Simulation summary

When HfIn3MgZr in I4/mmm is calculated with PBEsol (remark: doubtful: the cell and its end members may not have kept one structure), the enthalpy of mixing ΔH_mix from the P4/mmm end members MgHf2In3 and MgZr2In3 is -0.131 meV per atom.